First-principles data

| formula | symmetry | theory | formation energy referenced to the Cm phases of La3Tl3S3TeSe2 and Y3Tl3S3TeSe2 [meV per atom] |
|---|---|---|---|
| La2YTl3S3TeSe2 | No. 1 | r²SCAN0 | 5.054 |